DFT results

With hybrid DFT (HSE06), we obtain for the complex formed by substitutional Zn and Co in an interstitial position (Zn_Si–Co_i) in diamond cubic silicon (charge 0, spin 1/2, about Cs symmetry, nucleus: Si with 3 Si at 2.33 to 2.37 Å, 1 Zn at 2.44 Å and 1 Co at 2.64 Å, 2.64 Å from the atom with the most spin, mean of 2 alike) (remark: the ground state is unsure; may be spin-contaminated; the isotropic part lacks core polarization) a ²⁹Si principal hyperfine coupling constant (smallest in magnitude) of -7.01 MHz, a ²⁹Si principal hyperfine coupling constant (intermediate in magnitude) of -20.7 MHz and a ²⁹Si HF tensor principal value A_ii (largest in magnitude) of -22.8 MHz.